{"compound": "Ni5Rh6Be5", "space_group": "P4/mmm", "method": "r2SCAN", "volume [Å³ per atom]": 11}
{"compound": "rhombohedral Fe6O12Se (0001) surface", "space_group": "R-3", "method": "r2SCAN", "surface energy [J/m²]": 0.8}
{"compound": "hexagonal Co2GeO6Sr", "space_group": "P63/m", "method": "r2SCAN", "magnetic moment [μB per atom]": 0.0}
{"compound": "Hf3O5", "space_group": "P63/mmc", "method": "r2SCAN", "density [g/cm³]": 10.56, "energy above competing phases [meV/atom]": 274, "cohesive energy [eV/atom]": 7.46, "states at Fermi level [per eV per atom]": 0.16}
{"compound": "Mo2SiO7", "space_group": "C2", "method": "r2SCAN+rVV10", "largest atomic moment [μB]": 0.40, "magnetisation [T]": 0.00, "lead of parallel spins over the best other order [meV per magnetic atom]": -24}
{"compound": "monoclinic CoN3Sr4", "space_group": "C2/m", "method": "r2SCAN", "remark": "the magnetic order is undecided", "magnetic moment [μB per atom]": 0.0}
{"compound": "spinel S4Sc2Zn", "measured": "optical gap 2.1 eV (spinel, optical absorption)", "method": "r2SCAN", "calculated band gap [eV]": 0.9}
{"compound": "orthorhombic Cr2RuS5", "space_group": "Pmn21", "method": "r2SCAN+rVV10", "remark": "the magnetic order is undecided", "largest atomic moment [μB]": 2.71, "magnetisation [T]": 0.14, "size of the spin polarisation at Fermi level [%]": 38, "lead of parallel spins over the best other order [meV per magnetic atom]": -21.8}
{"compound": "rhombohedral RbPbCl3 (rubidium lead trichloride)", "space_group": "R3m", "method": "r2SCAN+rVV10", "formation energy [eV per atom]": -1.6}
{"compound": "K8SrCaW4ReO20(AsO4)", "space_group": "P1", "method": "HSE06", "calculated least direct gap [eV]": 4.32, "density [g/cm³]": 4.44, "energy above competing phases [meV/atom]": 32}
{"compound": "orthorhombic GaInS3", "space_group": "Cmc21", "method": "r2SCAN+rVV10", "volume [Å³ per atom]": 22}
{"compound": "monoclinic Co2O5V", "space_group": "C2/c", "method": "r2SCAN+U", "density [g/cm³]": 4.35, "energy above competing phases [meV/atom]": 66}